Calculated properties

Calculations on ThRuC2 (space group P41) with r²SCAN yield a bulk modulus B_0 of 195 GPa.

With r2SCAN+rVV10, we obtain for rhombohedral NaSr2Hf4Zn12 (space group #160) a theoretical E_gap of 0.0 eV.

Calculations on rhombohedral LaPt3Au2 (space group #160) with r²SCAN yield a bulk modulus B_0 of 162 GPa.

With r²SCAN, we obtain for tetragonal ZnGeN2 (space group #115) a bulk modulus B_0 of 191 GPa.